First-principles data

Task: estimate the r²SCAN result for hexagonal Al7Ir5Ca6 (P63/mcm).
Answer: lightness in the CIE L*a*b* color space 74, CIELAB a* 3, b* (CIELAB color) -1 and CIE 1976 a,b chroma 3

Task: estimate the r²SCAN result for tetragonal ZnMnLa2C (P4/mmm).
Answer: lightness in the CIE L*a*b* color space 77, CIELAB a* 1, b* (CIELAB color) 3 and CIE 1976 a,b chroma 4

Q: What does r²SCAN give for BaPd2AsP (I4/mmm)?
A: The lightness in the CIE L*a*b* color space is 69, the CIELAB a* is -1, the b* (CIELAB color) is 7 and the CIE 1976 a,b chroma is 7.

Task: estimate the r²SCAN result for BaAu10Bi (Pmmm).
Answer: lightness in the CIE L*a*b* color space 79, CIELAB a* 1, b* (CIELAB color) 7 and CIE 1976 a,b chroma 7

Task: estimate the r²SCAN result for SrMg3Zn3 (P63/m).
Answer: lightness in the CIE L*a*b* color space 89, CIELAB a* 0.00, b* (CIELAB color) 1 and CIE 1976 a,b chroma 1

Q: What does r²SCAN give for hexagonal InSc4SiN2 (P-6m2)?
A: The lightness in the CIE L*a*b* color space is 77, the CIELAB a* is 0.00, the b* (CIELAB color) is 7 and the CIE 1976 a,b chroma is 7.

Q: What does r²SCAN give for NiRh5S8 (F-43m)?
A: The lightness in the CIE L*a*b* color space is 74, the CIELAB a* is -1, the b* (CIELAB color) is -2 and the CIE 1976 a,b chroma is 2.

Task: estimate the r²SCAN result for orthorhombic Cu5Pd3 (Cmmm).
Answer: lightness in the CIE L*a*b* color space 82, CIELAB a* 1, b* (CIELAB color) 6 and CIE 1976 a,b chroma 6

Task: estimate the r²SCAN result for tetragonal Al2AuSc2 (P4/mbm).
Answer: lightness in the CIE L*a*b* color space 75, CIELAB a* -2, b* (CIELAB color) -2 and CIE 1976 a,b chroma 3

Task: estimate the r²SCAN result for CaAg2InS4 (I-42m).
Answer: lightness in the CIE L*a*b* color space 51, CIELAB a* 1, b* (CIELAB color) -12 and CIE 1976 a,b chroma 12

Task: estimate the r²SCAN result for orthorhombic Al2ZnCuIr2Zr3 (Amm2).
Answer: lightness in the CIE L*a*b* color space 80, CIELAB a* -2, b* (CIELAB color) 2 and CIE 1976 a,b chroma 3

Task: estimate the r²SCAN result for monoclinic cobalt monosilicide (P21/c).
Answer: lightness in the CIE L*a*b* color space 74, CIELAB a* 1, b* (CIELAB color) 3 and CIE 1976 a,b chroma 3

Task: estimate the r²SCAN result for SrRhPtGe2 (I-4m2).
Answer: lightness in the CIE L*a*b* color space 72, CIELAB a* 1, b* (CIELAB color) 3 and CIE 1976 a,b chroma 4

Task: estimate the r²SCAN result for orthorhombic NiPr (Cmcm).
Answer: lightness in the CIE L*a*b* color space 82, CIELAB a* -2, b* (CIELAB color) 0.00 and CIE 1976 a,b chroma 2

Task: estimate the r²SCAN result for Ca2Mg6In3 (P-62m).
Answer: lightness in the CIE L*a*b* color space 84, CIELAB a* 0.00, b* (CIELAB color) 0.00 and CIE 1976 a,b chroma 0.00

Task: estimate the r²SCAN result for orthorhombic PdNb2 (Fmmm).
Answer: lightness in the CIE L*a*b* color space 84, CIELAB a* 0.00, b* (CIELAB color) 5 and CIE 1976 a,b chroma 5

Task: estimate the r²SCAN result for CaPd4AuSn2 (R-3m).
Answer: lightness in the CIE L*a*b* color space 71, CIELAB a* 4, b* (CIELAB color) 5 and CIE 1976 a,b chroma 6

Task: estimate the r²SCAN result for PdAsS (P213).
Answer: lightness in the CIE L*a*b* color space 69, CIELAB a* 8, b* (CIELAB color) -6 and CIE 1976 a,b chroma 10

Q: What does r²SCAN give for hexagonal Zn3Ag3Mg (P63/m)?
A: The lightness in the CIE L*a*b* color space is 85, the CIELAB a* is 10, the b* (CIELAB color) is 4 and the CIE 1976 a,b chroma is 10.

Task: estimate the r2SCAN+rVV10 result for trigonal Y3Te2S (P-3m1).
Answer: lightness in the CIE L*a*b* color space 63, CIELAB a* 11, b* (CIELAB color) 22 and CIE 1976 a,b chroma 24

Q: What does r²SCAN give for trigonal Ga2Ni2Mn (P-3m1)?
A: The lightness in the CIE L*a*b* color space is 74, the CIELAB a* is 8, the b* (CIELAB color) is 3 and the CIE 1976 a,b chroma is 8.

Q: What does r²SCAN give for tetragonal Ga5CoHf (P4/mmm)?
A: The lightness in the CIE L*a*b* color space is 75, the CIELAB a* is 4, the b* (CIELAB color) is -3 and the CIE 1976 a,b chroma is 5.

Task: estimate the r2SCAN+rVV10 result for hexagonal InK6S4 (P63mc).
Answer: lightness in the CIE L*a*b* color space 31, CIELAB a* 0.00, b* (CIELAB color) -9 and CIE 1976 a,b chroma 9

Q: What does r²SCAN give for Ca2Pd5Ga5 (Pmmm)?
A: The lightness in the CIE L*a*b* color space is 80, the CIELAB a* is 5, the b* (CIELAB color) is 10 and the CIE 1976 a,b chroma is 11.

Q: What does r²SCAN give for tetragonal ZnNi4Sr2Sb3 (P-4m2)?
A: The lightness in the CIE L*a*b* color space is 75, the CIELAB a* is 1, the b* (CIELAB color) is 16 and the CIE 1976 a,b chroma is 16.

Task: estimate the r²SCAN result for tetragonal Ga4Nb2Ti (I4/mmm).
Answer: lightness in the CIE L*a*b* color space 77, CIELAB a* 2, b* (CIELAB color) 1 and CIE 1976 a,b chroma 2

Q: What does r²SCAN give for monoclinic AgSe (C2/c)?
A: The lightness in the CIE L*a*b* color space is 80, the CIELAB a* is -4, the b* (CIELAB color) is 11 and the CIE 1976 a,b chroma is 12.

Q: What does r²SCAN give for Rh4Pt4Sn (I4/mmm)?
A: The lightness in the CIE L*a*b* color space is 87, the CIELAB a* is -1, the b* (CIELAB color) is 3 and the CIE 1976 a,b chroma is 3.

Task: estimate the r²SCAN result for hexagonal AlAu3La (P63/mmc).
Answer: lightness in the CIE L*a*b* color space 81, CIELAB a* 2, b* (CIELAB color) 5 and CIE 1976 a,b chroma 5

Q: What does r²SCAN give for AgGa8Al6 (P-3)?
A: The lightness in the CIE L*a*b* color space is 92, the CIELAB a* is 0.00, the b* (CIELAB color) is 0.00 and the CIE 1976 a,b chroma is 0.00.

Task: estimate the r²SCAN result for monoclinic AuNiSb4 (P21/c).
Answer: lightness in the CIE L*a*b* color space 85, CIELAB a* -1, b* (CIELAB color) 0.00 and CIE 1976 a,b chroma 1

Task: estimate the r²SCAN result for Pd8Ga (I4/mmm).
Answer: lightness in the CIE L*a*b* color space 84, CIELAB a* 0.00, b* (CIELAB color) 3 and CIE 1976 a,b chroma 3